Calculated properties

Calculations on Mn2NiPtSb2 in I-42d with DFT-r2SCAN yield a magnetization M of 1.37 μ_B/atom. With r2SCANh, we obtain for monoclinic ZnBeLaH7 in Cm, no. 8 a magnetization M of 0.00 μ_B/atom. With r2SCAN+rVV10, we obtain for orthorhombic Gd8C8Br3 in Pmm2, no. 25 a magnetization M of 0.00 μ_B/atom. Calculations on hexagonal BeLiKF4 in P63, no. 173 with r2SCAN0 yield a magnetization M of 0.00 μ_B/atom. With r2SCANh, we obtain for zincblende manganese(II) sulfide a magnetization M of 0.00 μ_B/atom. With DFT-r2SCAN, we obtain for trigonal rubidium hydroxide in P31, no. 144 a magnetization M of 0.00 μ_B/atom. With DFT-r2SCAN, we obtain for orthorhombic AuCuI2 in Cmme, no. 67 a magnetization M of 0.00 μ_B/atom. Calculations on K2CoF5 in P4/mmm with DFT-r2SCAN yield a magnetization M of 0.00 μ_B/atom.